First-principles data

[HSE06 ΔSCF on r²SCAN+rVV10 geometries] SiO2(101) (α-cristobalite, single SiOH: 4.9 nm⁻²), C atom (in C12H15HfS; bonded to 3 C and Hf; one of 2 alike) of the adsorbed product of the step O-Hf(MeCp)2(OMe)* + H2S → O-Hf(MeCp)2(SH)* + MeOH (earlier: Hf(MeCp)2Me(OMe) binds at O-H and loses Me as CH4), surface coverage 0.61 nm⁻² (remark: not checked against measurements; the product may have lower forms): core-level C 1s binding-energy shift (relative to C bonded to 3 C and Hf in gaseous Hf(MeCp)2Me(OMe)) = 0.32 eV